HSE06-D3(BJ)//r2SCAN+rVV10 predicts that the etch step (*Ge)SiF3 + HF(g) → *GeH + SiF4(g) (HF breaking the last Si-Ge back bond; once the site has reacted with 2 F2; Ge in place of three of the site's Si neighbours) on F-terminated Si(100)-(2×1), one F per dimer atom (1.18 nm^2 surface supercell) (remark: not checked against measurements) has an energy of adsorption before the reaction step (negative if bound) of -0.34 eV and a net reaction energy including product desorption, relative to the separated reactants of -1.14 eV.
HSE06-D3(BJ)//r2SCAN+rVV10 predicts that the etch step NF3(g) → 3 F (each on 1 Si) + N (on 1 N), with the surface's Si-N parted (NF3 breaking its N-F bond) on bare β-Si3N4(0001) (1.50 nm² cell) (remark: not checked against measurements; the surface is metastable, as it has a lower form) has an energy change on adsorption of the intact reactant (negative if bound) of -0.58 eV and a product energy minus the sum of the isolated reactant energies of -13.08 eV.
RPBE//r2SCAN+rVV10 gives the reaction Mg(C5H5)2(g) + H* → MgC5H5* + C5H6(g) (exchange with a surface group; the molecule's C atom bonds to the surface group's H atom, and the rest of the molecule stays on the surface) at a surface N atom on H-terminated AlN(000-1) (H-covered to 0.75 monolayer, 1.00 nm² periodic surface cell) (remark: not checked against measurements) an energy of adsorption before reaction, with negative values for bound states of 0.57 eV, an overall reaction energy, from separated reactants to separated products of 0.27 eV and a product-complex energy relative to the separated reactants (products adsorbed, not yet desorbed) of 1.65 eV.
rev-vdW-DF2//r2SCAN+rVV10 predicts that the reaction AsH3(g) → AsH2* + H* (dissociative adsorption) at the two atoms of one dimer (bare Si and bare Si) on clean 2×1-reconstructed Si(001) surface with one Ga impurity just beneath the reaction site (periodic surface cell, 2.36 nm²) (remark: not checked against measurements; the adsorbed state is at another site) has an energy of adsorption before reaction, with negative values for bound states of -0.84 eV.
HSE06-D3(BJ)//r2SCAN+rVV10 with a ωB97M-V cluster correction gives the reaction GeH3(g) + H* → GeH4(g) (abstraction by a radical) at a surface Ge atom on H-covered Ge(111) (1.25 nm² cell) (remark: not checked against measurements) an energy of adsorption before reaction, with negative values for bound states of -0.23 eV, an overall reaction energy, from separated reactants to separated products of -0.58 eV, a product-complex energy relative to the separated reactants (products adsorbed, not yet desorbed) of -0.77 eV and a product desorption energy of 0.19 eV.
RPBE//r2SCAN+rVV10 predicts that the etch step (*NH)2(*O)Si(OH) + HF(g) → (*NH)(*O)SiF(OH) + *NH2 (HF breaking the Si-N back bond) on amorphous Si2N2O terminated with 1.7 NH2, 3.4 OH and 3.4 NH groups per nm² (cleavage of the 1.73 Å bond of the Si initially coordinated by O at 1.62 and 1.66 Å and N at 1.70 and 1.73 Å, cell area 1.18 nm²) (remark: not checked against measurements; one patch of a glass that a learned potential made; one site of one small amorphous model; the surface is metastable, as it has a lower form) has an energy change on adsorption of the intact reactant (negative if bound) of -0.42 eV and a product energy relative to the separated reactants at the best site found of -0.60 eV.
HSE06-D3(BJ)//r2SCAN+rVV10 gives the ligand transfer F* + SiCl4 → Cl* + SiFCl3, which hands Cl to a top Hf atom (originally bonded to 5 F and 3 O; already with 1 Cl in place of as many F) on fluorinated monoclinic HfO2(-111), with 18.3 F per nm² (1.31 nm² cell) (remark: not checked against measurements; the starting surface has a lower form; the surface is metastable, as it has a lower form) an energy of adsorption before the reaction step (negative if bound) of -0.59 eV, a net reaction energy including product desorption, relative to the separated reactants of 1.06 eV, a final-state energy before desorption, relative to the separated reactants of 0.13 eV and an E_des of the gaseous product of 0.92 eV.
HSE06-D3(BJ)//r2SCAN+rVV10 with a CCSD(T) cluster correction predicts that the etch step (*CH2)SiF2(CH3) + H2O(g) → *CH3 + SiF2(CH3)(OH)(g) (H2O breaking the last Si-C back bond) on hydroxylated α-cristobalite SiO2(101) (4.9 OH/nm², single silanols) (supercell cross-section 1.63 nm²) (remark: not checked against measurements) has an energy change on adsorption of the intact reactant (negative if bound) of -0.70 eV, an energy of the separated products relative to the separated reactants of -0.66 eV, an adsorbed product complex energy with respect to the isolated reactants of -1.10 eV and a desorption energy of the gas-phase product of 0.44 eV.
r2SCAN+rVV10 gives the reaction Mg(C5H5)2(g) + H* → MgC5H5* + C5H6(g) (exchange with a surface group; the molecule's C atom bonds to the surface group's H atom, and the rest of the molecule stays on the surface) at a surface P atom on In0.5Ga0.5P(001)-2×2:H (every dimer bearing a single H, lateral cell area of 1.28 nm²) (remark: not checked against measurements; one random arrangement of the alloy) an energy of adsorption before reaction, with negative values for bound states of -0.89 eV, an overall reaction energy, from separated reactants to separated products of 0.13 eV, a product-complex energy relative to the separated reactants (products adsorbed, not yet desorbed) of -0.27 eV and a product desorption energy of 0.41 eV.
ωB97M-V//r2SCAN+rVV10 predicts that the reaction GeH4(g) → GeH3* + H* (dissociative adsorption; GeH3 goes to the Ge atom and H to the Si atom) at the two atoms of one dimer (bare Si and bare Ge) on Si(001)-(2×1) with all other surface sites capped by H (periodic surface cell, 2.36 nm²) (remark: not checked against measurements) has an energy of adsorption before reaction, with negative values for bound states of -0.44 eV and a reaction energy with the separated reactants as the zero of energy, to the product of -2.38 eV.
HSE06-D3(BJ)//r2SCAN+rVV10 predicts that the reaction O-ZrCl3* + H2O → O-ZrCl2(OH)* + HCl (co-reactant's ligand exchange; following O-H* + ZrCl4 → O-ZrCl3* + HCl; the grafted Zr is bonded to one O and one OH of the surface) on amorphous InGaZnO4 with 6.9×10¹⁴ OH/cm² (periodic surface cell, 1.16 nm²) (remark: not checked against measurements; one patch of a glass that a learned potential made; the reference surface relaxed to a lower form) has an energy of adsorption before reaction, with negative values for bound states of -0.93 eV and a reaction energy at the most stable site found, from separated reactants to separated products of 0.49 eV.
ωB97M-V//r2SCAN+rVV10 predicts that the reaction Ga(CH3)3(g) → Ga(CH3)2* + CH3* (dissociative adsorption; Ga(CH3)2 goes to the As atom and CH3 to the In atom) at two bonded surface atoms (bare In and bare As) on clean InAs (110) facet (periodic surface cell, 1.57 nm²) (remark: not checked against measurements) has an energy of adsorption before reaction, with negative values for bound states of -1.01 eV and a reaction energy with the separated reactants as the zero of energy, to the product of -1.24 eV.
HSE06-D3(BJ)//r2SCAN+rVV10 predicts that the reaction O-H* + InCp → O-In* + CpH (first ligand exchange) on hydroxylated bixbyite In2O3(111), with 3.4 bridging OH per nm² (1.78 nm² cell) (remark: not checked against measurements; its electronic state is in doubt) has an energy of adsorption before reaction, with negative values for bound states of -1.19 eV.
rev-vdW-DF2//r2SCAN+rVV10 predicts that the ligand transfer O* + CCl4 → O-CCl3* + Cl*, which hands Cl to a top Al atom (originally bonded to 3 O) on adsorbate-free α-Al2O3(0001) (1.37 nm^2 surface supercell) (remark: not checked against measurements) has an energy of adsorption before the reaction step (negative if bound) of -0.63 eV.
ωB97M-V//r2SCAN+rVV10 gives the reaction SiHCl3(g) → SiHCl2* + Cl* (dissociative adsorption; SiHCl2 goes to the C atom and Cl to the Si atom) at the two atoms of one dimer (bare Si and bare C) on Si(001)-(2×1) with all other surface sites capped by H (periodic surface cell, 2.36 nm²) (remark: not checked against measurements) an energy of adsorption before reaction, with negative values for bound states of -0.51 eV and a reaction energy with the separated reactants as the zero of energy, to the product of -2.82 eV.
RPBE//r2SCAN+rVV10 gives the reaction Hf(NMe2)4 → Hf(NMe2)3* + NMe2* (dissociative adsorption) on clean (110) surface of InP (periodic surface cell, 1.47 nm²) (remark: not checked against measurements) an energy of adsorption before reaction, with negative values for bound states of 0.50 eV, a reaction energy with the separated reactants as the zero of energy, to the product of 1.25 eV and an energy of the product at the best site found, relative to the separated reactants of 0.96 eV.
HSE06-D3(BJ)//r2SCAN+rVV10 predicts that the ligand transfer F* + SiCl4 → Cl* + SiFCl3, which hands Cl to a top Al atom (originally bonded to 6 F; already with 1 Cl in place of as many F) on sixfold-coordinated site on the α-AlF3 (01-12) surface (1.92 nm^2 surface supercell) (remark: not checked against measurements) has an energy of adsorption before the reaction step (negative if bound) of -0.61 eV, a final-state energy before desorption, relative to the separated reactants of 0.40 eV and an energy of reaction from isolated reactants to desorbed products, with the surface in its most stable structure found of 0.37 eV.
HSE06-D3(BJ)//r2SCAN+rVV10 gives the ligand transfer F* + Al(CH3)3 → CH3* + AlF(CH3)2, which hands CH3 to a top Zn atom (originally bonded to 4 F and 1 O) on fluorine-passivated wurtzite ZnO(10-10) with 11.9 fluorine atoms per nm² (1.34 nm^2 surface supercell) (remark: not checked against measurements; the surface is metastable, as it has a lower form) an energy of adsorption before the reaction step (negative if bound) of -1.16 eV, a net reaction energy including product desorption, relative to the separated reactants of -0.50 eV, a final-state energy before desorption, relative to the separated reactants of -1.99 eV, an E_des of the gaseous product of 1.48 eV and an energy of reaction from isolated reactants to desorbed products, with the surface in its most stable structure found of -0.60 eV.